{"formula": "Ti2Si(10-10) slab", "sg": "P6_3/mmc, #194", "case": "15.2 Å film", "xc": "PET-MAD-S 1.6+D3(BJ) (machine-learned potential)", "surface energy [J/m²]": 2.74}
{"formula": "BaLa3", "case": "(11-20) film, about 11 Å thick, with Ca for the outermost Ba", "xc": "DFT-PBEsol", "density of states within about 0.2 eV of the Fermi level [states/eV per atom]": 1.702}
{"formula": "AuAg5", "sg": "P4/mmm", "case": "(110) surface, 8.2 Å film", "xc": "r2SCAN+SOC", "remark": "doubtful: it includes the strain energy of another functional's geometry", "surface energy [J/m²]": 1.06}
{"formula": "AgIn5S4Se4", "sg": "P-42m", "case": "N substituting for Se, 1 in 8", "xc": "DFT (LDA)", "remark": "doubtful: the moment doesn't fit the electron count, so bands are partly filled on this k-mesh", "net spin moment of the cell [μB]": 0.888, "largest spin moment on one atom [μB]": 0.534}
{"formula": "Y2Se3(0 0 1) slab", "sg": "Fddd, #70", "case": "18.1 Å film", "xc": "HISS", "calculated smallest direct gap [eV]": 2.814}
{"formula": "SnS2", "sg": "I4_1/amd, #141", "case": "Ge substituting for S (Ge_S), 1 in 16", "xc": "r2SCAN+rVV10", "remark": "doubtful: the moment doesn't fit the electron count, so bands are partly filled on this k-mesh", "net spin moment of the cell [μB]": 0.667, "largest spin moment on one atom [μB]": 0.216}
{"formula": "LiCuIn2S4", "sg": "I-4, #82", "case": "neutral In on the Cu site (In_Cu), 40-atom cell, from the pure elements", "xc": "r2SCAN+SOC", "remark": "doubtful: it includes the strain energy of another functional's geometry", "defect formation energy [eV]": 1.66}
{"formula": "GaAl2AsSb2", "sg": "Cm, #8", "xc": "N12", "energy of formation [eV per atom]": -0.13}
{"formula": "BaAuZn2Ge", "sg": "I4mm, #107", "xc": "HSE12", "density of states within about 0.4 eV of the Fermi level [states/eV per atom]": 0.303}
{"formula": "Sc4Pd3Zn", "sg": "P4/mmm, #123", "case": "neutral vacant Sc site (Va_Sc) (next to 8 Pd and 6 Sc), 32-atom cell", "xc": "DFT (r2SCAN)", "mean outward shift of the defect site's first shell of neighbours [Å]": 0.007, "largest shift of a host atom [Å]": 0.393}
{"formula": "Hf3Ti2Ge3", "sg": "P6_3/mcm, #193", "case": "Sn substituting for Ge (Sn_Ge), 1 in 12", "xc": "optB88-vdW", "remark": "doubtful: it includes the strain energy of another functional's geometry", "substitution energy [eV]": 1.27}
{"formula": "UAsTe", "sg": "P4/nmm", "case": "(100) surface, 6.1 Å film", "xc": "DFT (r2SCAN)", "remark": "doubtful: the cell isn't fully relaxed", "density of states within about 0.2 eV of the Fermi level [states/eV per atom]": 0.709, "spin polarisation near the Fermi level [%]": 75.56, "largest spin moment on one atom [μB]": 2.597}
{"formula": "NbCr(1 1 0) slab", "sg": "Pm-3m, #221", "case": "10.8 Å film", "xc": "rVV10", "surface energy [J/m²]": 2.81}
{"formula": "K2CaSnO4", "sg": "P2/m, #10", "case": "neutral vacant Sn site (Va_Sn), 32-atom cell", "xc": "r2SCAN+D3(BJ)", "net spin moment of the cell [μB]": 4, "largest spin moment on one atom [μB]": 0.857}
{"formula": "CaH2", "sg": "Fm-3m, #225", "xc": "r2SCAN+rVV10", "calculated band gap [eV]": 0.51}
{"formula": "Ti4MoC5", "sg": "R-3m, #166", "case": "W substituting for Ti (W_Ti) (site 1 of 2), 1 in 16", "xc": "DFT-PBEsol", "substitution energy [eV]": 1.09}
{"formula": "L12 AuCu3", "sg": "Pm-3m, #221", "case": "Ca substituting for Cu (Ca_Cu), 1 in 24", "xc": "DFT-PBEsol", "density of states within about 0.4 eV of the Fermi level [states/eV per atom]": 0.308}
{"formula": "ordered SrAl0.75In0.25", "sg": "Pm, #6", "xc": "DFT-PBEsol", "energy of formation [eV per atom]": -0.20}
{"formula": "BeTlCl3(1 1 0) slab", "sg": "C2/m, #12", "case": "6.8 Å film", "xc": "vdW-DF2", "electron affinity [eV]": 3.10}
{"formula": "YNb2O6", "sg": "C2/m, #12", "xc": "DFT (r2SCAN)", "energy of formation [eV per atom]": -3.13}
{"formula": "Hf9In2Al", "sg": "P4/mmm", "case": "neutral In vacancy, 24-atom cell", "xc": "optB88-vdW", "density of states within about 0.4 eV of the Fermi level [states/eV per atom]": 0.914}
{"formula": "La6Al7", "sg": "R-3m", "xc": "DFT (r2SCAN)", "volume [Å³ per atom]": 25.2}
{"formula": "BaIr2GaSn", "sg": "P4/nmm, #129", "xc": "DFT (r2SCAN)", "density of states within about 0.4 eV of the Fermi level [states/eV per atom]": 0.443}
{"formula": "GaAl3As4", "sg": "P3m1", "xc": "hybrid DFT (HSE06)", "calculated widest gap near the Fermi level [eV]": 1.971, "calculated gap between filled and empty levels [eV]": 1.971, "measured": "Ga0.25Al0.75As (alloy, F-43m): band gap 2.0 eV (300 K, indirect, Schottky barrier photoresponse)"}